DFT results

V_N–Ga_Al in 2H-aluminium nitride (charge -2, spin 1/2, about Cs symmetry, nucleus: N with 4 Al at 1.86 to 1.94 Å, 3.55 Å from the atom with the most spin, mean of 2 alike) was studied in HSE06, where its nitrogen-14 hyperfine interaction tensor eigenvalue closest to zero equals 23.9 MHz, its intermediate-magnitude principal value of the ¹⁴N hyperfine tensor equals 24.1 MHz, its largest-magnitude principal value of the ¹⁴N hyperfine tensor equals 30.8 MHz and its core contribution to A_iso(¹⁴N) equals -1.79 MHz. Interstitial W in wurtzite GaN (P63mc) (charge +1, spin 1/2, about Cs symmetry, nucleus: N with 3 Ga at 1.96 to 2.00 Å and 1 W at 2.15 Å, 2.15 Å from the atom with the most spin, mean of 2 alike) was studied in HSE06, where its nitrogen-14 hyperfine interaction tensor eigenvalue closest to zero equals 0.34 MHz, its intermediate-magnitude principal value of the ¹⁴N hyperfine tensor equals 0.99 MHz, its largest-magnitude principal value of the ¹⁴N hyperfine tensor equals 10.9 MHz and its core contribution to A_iso(¹⁴N) equals -2.89 MHz. Mg_Si–B_Si in β-trisilicon tetranitride (charge 0, spin 1/2, about C1 symmetry, nucleus: N with 1 N at 1.44 Å and 3 Si at 1.88 to 2.03 Å, 1.44 Å from the atom with the most spin) was studied in HSE06, where its nitrogen-14 hyperfine interaction tensor eigenvalue closest to zero equals 3.94 MHz, its intermediate-magnitude principal value of the ¹⁴N hyperfine tensor equals -5.93 MHz, its largest-magnitude principal value of the ¹⁴N hyperfine tensor equals -6.30 MHz and its core contribution to A_iso(¹⁴N) equals -1.99 MHz.